According to PBEsol on r²SCAN geometries, Fe migration by the vacancy mechanism in TiSi2 (Fddd) (on Ti's site, paired with a vacancy of Ti, axes a < b < c) (remark: the same calculation in r2SCAN missed its lab check; an upper bound; a lower path may be missing) has an activation energy for diffusion with a frozen-in vacancy concentration of 3.66 eV.

At the optB86b-vdW on r²SCAN geometries level, Co migration by the vacancy mechanism in NiSi (Pnma) (on Si's site, paired with a vacancy of Si, axes b < a < c) (remark: the same calculation in r2SCAN missed its lab check; an upper bound) shows an activation energy for diffusion with a frozen-in vacancy concentration of 0.85 eV.